Task: estimate the transition-state theory on HSE06-D3(BJ)//r2SCAN+rVV10 result for tetrakis(dimethylamido)hafnium adsorbed on a full inhibitor layer of imidazole (bound by imidazole + OH* → C3H3N2* + H2O; 3.3 per nm²), less one molecule per cell, on amorphous HfO$_{2}$ with 6.7 OH/nm² (1.19 nm² supercell, gas pressure 10 Pa) (remark: not checked against measurements; a better pose may have been missed; one patch of a glass that a learned potential made; with estimated vibrations).
Answer: log10 of the fractional coverage of physisorbed or chemisorbed intact molecules in equilibrium with the gas at 250 °C, not counting reactions -1.8